Sb in place of Si at the Σ = 5 (310) symmetric tilt grain boundary (tilt axis [001]) in fluorite CoSi$_{2}$, one solute per 0.89 nm² of boundary area | PBEsol (remark: not checked against measurements) | minimum segregation energy over all sites, relative to a substitutional site in bulk CoSi$_{2}$ (negative if bound): -0.72 eV